First-principles data

the dissociation of SiH$_2$OC(CF$_3$)(CHC(CF$_3$)(O))* into hfac* and SiH$_2$* on the Ir(211) surface (hfac: hexafluoroacetylacetonate) was studied in harmonic transition-state theory on r2SCAN+rVV10//rev-vdW-DF2 (remark: the same calculation in rev-vdW-DF2 missed its lab check on barriers; a pose with a barely broken bond is lower), where its decadic logarithm of the forward rate coefficient in s⁻¹ at 200 °C equals 0.7, its decadic logarithm of the forward rate coefficient in s⁻¹ at 300 °C equals 2.9 and its decadic logarithm of the forward rate coefficient in s⁻¹ at 400 °C equals 4.4.
Within harmonic transition-state theory on optB88-vdW//rev-vdW-DF2, cyclo[C(CHCH$_3$)CHCHCHCH]* + O* → cyclo[C(CHCH$_2$)CHCHCHCH]* + OH* on Ru(0001) (remark: the same calculation in rev-vdW-DF2 missed its lab check on barriers) is found to have a log₁₀(k$_1$/s⁻¹), forward step, per site with θ = 1 for each adsorbed reactant, T = 200 °C of -2.7, a log₁₀(k$_1$/s⁻¹), forward step, per site with θ = 1 for each adsorbed reactant, T = 300 °C of 0.0, a log₁₀(k$_1$/s⁻¹), forward step, per site with θ = 1 for each adsorbed reactant, T = 400 °C of 1.9 and a log10 of the reverse rate constant in s⁻¹ at 300 °C, per site at unit coverages of 3.4.
Within harmonic transition-state theory on optB88-vdW//rev-vdW-DF2, the reaction MoH2(cyclo[CCHCHCHCH])(Cp)* → MoH2(Cp)* + cyclo[CCHCHCHCH]* on Mo(111) (remark: the same calculation in rev-vdW-DF2 missed its lab check on barriers) is found to have a decadic logarithm of the forward rate coefficient in s⁻¹ at 200 °C of 7.7, a decadic logarithm of the forward rate coefficient in s⁻¹ at 300 °C of 8.6, a decadic logarithm of the forward rate coefficient in s⁻¹ at 400 °C of 9.3 and a log10 of the reverse rate constant in s⁻¹ at 300 °C, per site at unit coverages of 6.5.
the reaction Rh(acac)(CO)2* → Rh(CH3C(O)CHC(CH2)O)(CO)2* + H* on Rh(111) precovered with 3.8 NH per nm² (1.57 nm² cell, acac: acetylacetonate) was studied in harmonic transition-state theory on rev-vdW-DF2 (remark: this method missed its lab check on clean surfaces' barriers; may be too fast, as any rise to the separated fragments isn't counted), where its decadic logarithm of the forward rate coefficient in s⁻¹ at 200 °C equals 9.8, its decadic logarithm of the forward rate coefficient in s⁻¹ at 300 °C equals 10.2, its decadic logarithm of the forward rate coefficient in s⁻¹ at 400 °C equals 10.6 and its log10 of the probability of reaction per impinging gas molecule at 300 °C, provided the layer does not block it equals 0.0.
Within harmonic transition-state theory on optB88-vdW//rev-vdW-DF2, the reaction Si3H8* + F* → SiH3SiH2SiH2* + HF* on Si-terminated tetragonal MoSi2(112) (remark: the same calculation in rev-vdW-DF2 missed its lab check on barriers) is found to have a log₁₀(k$_1$/s⁻¹), forward step, per site with θ = 1 for each adsorbed reactant, T = 200 °C of -8.9, a log₁₀(k$_1$/s⁻¹), forward step, per site with θ = 1 for each adsorbed reactant, T = 300 °C of -5.3, a log₁₀(k$_1$/s⁻¹), forward step, per site with θ = 1 for each adsorbed reactant, T = 400 °C of -2.7 and a log10 of the reverse rate constant in s⁻¹ at 300 °C, per site at unit coverages of 2.4.
Within harmonic transition-state theory on optB88-vdW//rev-vdW-DF2, CH$_3$CH* → CH$_2$CH* + H* on Al/Sc-terminated Al$_3$Sc(111) (remark: the same calculation in rev-vdW-DF2 missed its lab check on barriers) is found to have a decadic logarithm of the forward rate coefficient in s⁻¹ at 200 °C of 3.0, a decadic logarithm of the forward rate coefficient in s⁻¹ at 300 °C of 4.7, a decadic logarithm of the forward rate coefficient in s⁻¹ at 400 °C of 6.0 and a log10 of the reverse rate constant in s⁻¹ at 300 °C, per site at unit coverages of 8.1.